DFT results

## gallium zinc oxide (amorphous, 5 Ga per 1 Zn), Ga atom (bonded to 4 O; 3.22 Å from the defect) at interstitial H (charge -1; as H on metal; nearest metals Ga at 1.6 Å, Ga at 2.7 Å, Ga at 3.2 Å, Ga at 3.2 Å and Zn at 3.4 Å)
HSE06 on r²SCAN geometries results
remark: such values missed their lab check; a learned potential made the glass; usually not the lowest form at this charge; includes a lasting rearrangement of the glass
⁷¹Ga QCC (C_Q): 14.0 MHz

## amorphous In-Ga oxide (In:Ga = 1:2), Ga atom (bonded to 4 O at 1.77 to 1.93 Å), defect-free, quenched sample 7
HSE06 on r²SCAN geometries results
remark: such values missed their lab check; a learned potential made the glass
⁷¹Ga QCC (C_Q): -22.7 MHz

## amorphous mixed oxide of indium, gallium and zinc in the atomic proportions 2:3:1, Ga atom (bonded to 5 O; 2.31 Å from the defect) at interstitial H (charge +1; as a hydroxyl; nearest metals Ga at 2.3 Å, Ga at 2.6 Å, In at 2.6 Å, In at 3.0 Å and Ga at 3.0 Å)
r2SCAN meta-GGA results
remark: such values missed their lab check; a learned potential made the glass
⁷¹Ga QCC (C_Q): 11.6 MHz
EFG tensor asymmetry: 0.74

## amorphous mixed oxide of indium, gallium and zinc in the atomic proportions 3:1:1, Ga atom (bonded to 5 O; 3.29 Å from the defect) at interstitial H (charge -1; as H on metal; nearest metals In at 1.9 Å, In at 1.9 Å, Ga at 3.2 Å, Ga at 3.3 Å and Ga at 3.3 Å)
r2SCAN meta-GGA results
remark: such values missed their lab check; a learned potential made the glass; usually not the lowest form at this charge
⁷¹Ga QCC (C_Q): -20.0 MHz
EFG tensor asymmetry: 0.44

## gallium zinc oxide (amorphous, 1 Ga per 1 Zn), Ga atom (bonded to 4 O; 2.37 Å from the defect) at interstitial H (charge +1; as a hydroxyl; nearest metals Ga at 2.4 Å, Zn at 2.6 Å, Ga at 3.2 Å, Zn at 3.4 Å and Zn at 3.6 Å)
HSE06 on r²SCAN geometries results
remark: such values missed their lab check; a learned potential made the glass; includes a lasting rearrangement of the glass
⁷¹Ga QCC (C_Q): 17.2 MHz

## gallium zinc oxide (amorphous, 2 Ga per 1 Zn), Ga atom (bonded to 4 O at 1.80 to 1.85 Å), defect-free, quenched sample 3
HSE06 on r²SCAN geometries results
remark: such values missed their lab check; a learned potential made the glass
⁷¹Ga QCC (C_Q): 11.0 MHz

## indium gallium oxide (amorphous, 2 In per 1 Ga), Ga atom (bonded to 5 O at 1.87 to 2.25 Å), defect-free, quenched sample 3
r2SCAN meta-GGA results
remark: such values missed their lab check; a learned potential made the glass
⁷¹Ga QCC (C_Q): 15.4 MHz
EFG tensor asymmetry: 0.47

## amorphous In-Ga-Zn oxide (In:Ga:Zn = 1:4:1), Ga atom (bonded to 4 O; 3.43 Å from the defect) at interstitial H (charge -1; as H on metal; nearest metals Zn at 1.6 Å, Ga at 1.8 Å, Ga at 2.4 Å, Ga at 2.8 Å and Ga at 2.9 Å)
r2SCAN meta-GGA results
remark: such values missed their lab check; a learned potential made the glass; usually not the lowest form at this charge; includes a lasting rearrangement of the glass
⁷¹Ga QCC (C_Q): 19.4 MHz
EFG tensor asymmetry: 0.71